First-principles data

compound & space group & functional & result \\
\hline
Ag$_3$In$_9$Sr & C2/m, #12 & r²SCAN & shear modulus μ 7.3 GPa; Young modulus 20.9 GPa; Poisson's ratio σ 0.43; density 7.60 g/cm³; K 49.9 GPa; universal elastic anisotropy index 3.2 \\
AlPt$_2$Ti & C2/m, #12 & r²SCAN & partial DOS of Pt 5d states at E$_F$ per eV and Pt atom 0.21; partial DOS of Ti 3d states at E$_F$ per eV and Ti atom 0.57; partial DOS of Al 3p states at E$_F$ per eV and Al atom 0.16 \\